First-principles data

compound, symmetry, system, functional, remark, e²qQ/h for ¹¹B [MHz], atomic spin population (Voronoi partitioning) [electrons]
diamond (carbon), -, "beryllium–boron defect pair (Be_C–B_C), charge 0, spin 1/2, about Cs symmetry, nucleus: B with 3 C at 1.53 to 1.54 Å and 1 Be at 2.03 Å, part of the defect, 2.82 Å from the atom with the most spin", r2SCAN on HSE06 geometries, probably depends on the cell's size, 4.88, 0.000
h-BN, P63/mmc, "Be on B's site next to Si on B's site, at the measured lattice, charge +1, spin 1/2, about C1 symmetry, nucleus: B with 3 N at 1.43 to 1.45 Å, 1.45 Å from the atom with the most spin", r2SCAN on HSE06 geometries, -, 3.75, -0.015